Simulation summary

Q: What does PET-OMat-S (machine-learned potential) give for the (0001) face of Pt3PdBi8 (space group R-3) (7.8 Å thick film)?
A: The surface formation energy is 0.60 J m⁻².

Q: What does PBE give for the (0001) face of VAlBi (space group P3_112) (12.1 Å thick film) (remark: doubtful)?
A: The surface formation energy is 0.62 J m⁻².